First-principles data

Task: estimate the r²SCAN+rVV10 result for BaRhBiSb [Cmcm, No. 63].
Answer: unscreened Drude plasma energy 3.66 eV, unscreened plasma energy (minimum over polarisation directions) 2.74 eV, lowest plasmon energy 11.77 eV, solar absorptance at zero transmittance 48 %, visible light transmittance of a 10 nm film 31 % and spectral width of the indefinite-permittivity range 0.00 eV

Task: estimate the r²SCAN result for Hf2Zn3Al [P6_3/mmc, No. 194].
Answer: ρλ product along the least favorable axis 15.2 ×10⁻¹⁶ Ω m² and transport spin polarization Pt -26 %

Q: What does r²SCAN give for ScNi5B2 [Immm, No. 71]?
A: The plasma energy is 4.33 eV, the rms band velocity at the Fermi level is 3.57 ×10⁵ m/s, the ρ·λ is 10.3 ×10⁻¹⁶ Ω m², the ħω_p,min is 3.17 eV, the ωp,max is 5.15 eV and the resistivity scaling figure of merit ρλ for the best axis is 7.81 ×10⁻¹⁶ Ω m².

Task: estimate the r²SCAN result for Y3PdAl5 [P-62m, No. 189].
Answer: imaginary dielectric function ε2 (interband only) at 0.5 eV 36, imaginary dielectric function ε2 (interband only) at 0.75 eV 26, imaginary dielectric function ε2 (interband only) at 1 eV 23, imaginary dielectric function ε2 (interband only) at 1.25 eV 23, imaginary dielectric function ε2 (interband only) at 1.5 eV 26 and imaginary dielectric function ε2 (interband only) at 2 eV 22

Q: What does r²SCAN give for CaLa2PdPt2Sn3 [Amm2]?
A: The formation energy from the elements is -1.0 eV per atom.

Task: estimate the r²SCAN+rVV10 result for CsAuSe2 [P4/mbm, No. 127].
Answer: mean atoms-in-molecules (AIM) basin volume for Cs 34.7 Å³, mean atoms-in-molecules (AIM) basin volume for Au 26.1 Å³ and mean atoms-in-molecules (AIM) basin volume for Se 32.8 Å³

Task: estimate the r²SCAN result for PrMo2SbO9 [C2/c].
Answer: formation energy from the elements -2.4 eV per atom

Q: What does r²SCAN give for LuRh3C [Pm-3m, No. 221]?
A: The CIELAB lightness L* is 79, the CIELAB red-green coordinate a* is -7, the CIE 1976 b* coordinate is 2 and the C* is 7.

Q: What does r²SCAN+U give for MgGe4V2O12 [P1, No. 1]?
A: The effective mass of holes at 2° to the b-axis is 6.4 m₀.

Q: What does r²SCAN+rVV10 give for CdI2-type stannic selenide?
A: The elastic stiffness C11 is 112 GPa, the elastic stiffness C12 is 30.2 GPa, the elastic stiffness C13 is 13.0 GPa, the elastic stiffness C33 is 28.6 GPa, the elastic stiffness C44 is 9.3 GPa and the elastic stiffness C14 is -1.3 GPa.

Task: estimate the r²SCAN result for MgPdIn [Pnma, No. 62].
Answer: plasma energy 5.76 eV, rms band velocity at the Fermi level 8.44 ×10⁵ m/s, ρ·λ 13.4 ×10⁻¹⁶ Ω m², ħω_p,min 5.26 eV, ωp,max 6.49 eV and resistivity scaling figure of merit ρλ for the best axis 11.1 ×10⁻¹⁶ Ω m²

Task: estimate the r²SCAN result for FeRh4ZnAl2 [P4/mmm].
Answer: magnetic moment on the iron atom 3.43 μB and magnetic moment on the rhodium atom 0.34 μB